{"formula": "zinc-blende GeSi", "sg": "F-43m", "case": "Pb_Ge, ordered approximant, zero net defect charge", "xc": "DFT-PBEsol", "direction-independent on-site spring constant k of lead [eV/Å²]": 10.7}
{"formula": "zinc-blende silicon carbide", "case": "Pb_C, electrically neutral", "xc": "DFT (r2SCAN)", "direction-independent on-site spring constant k of lead [eV/Å²]": 26.0}
{"formula": "wurtzite AlN", "sg": "P63mc", "case": "Pb on Al's site, charge +1", "xc": "DFT-PBEsol", "remark": "from a small supercell, whose images affect the defect strongly", "on-site spring constant k_min of lead in the most compliant direction [eV/Å²]": 21.6, "Pb self-force constant in the principal direction of intermediate stiffness [eV/Å²]": 23.5, "on-site force constant of Pb along the stiffest direction [eV/Å²]": 23.5}